Calculated properties

## Al3O3N(110) surface (Pnma), top layer half a layer of Al, then Al2O3N and Al, from the bulk band edges
r²SCAN results
electron affinity (EA): 0.62 eV

## manganese metavanadate(010) surface (C2/c), top layer 2 O, then MnV2, from the bulk band edges
HSE06 results
electron affinity (EA): 5.27 eV

## SrRuO3 (C2/m), (31-2) surface, ending in SrRuO3 over SrRuO3, from the bulk band edges
r²SCAN results
electron affinity (EA): 2.93 eV

## GaInCu2Te2Se2(110) surface (C2), top layer Cu, then Se, from the bulk band edges
HSE06 results
electron affinity (EA): 4.31 eV

## IrP3O9(001) surface (P-1), top layer half a layer of Ir, then O, from the bulk band edges
r²SCAN results
electron affinity (EA): 4.08 eV

## SmKP4O12(110) surface (C2/c), top layer O, then Sm, from the bulk band edges
r²SCAN results
remark: 4f levels left out
electron affinity (EA): 1.28 eV

## PdAg2P2O7(110) surface (C2/c), top layer O (out of 3 O), then O, AgP, O, 2 O (out of 3 O) and P, from the bulk band edges
r²SCAN results
electron affinity (EA): 5.72 eV

## CaTi2O4-type magnesium aluminate(001) surface, top layer MgO, then O, from the bulk band edges
HSE06 results
electron affinity (EA): 0.31 eV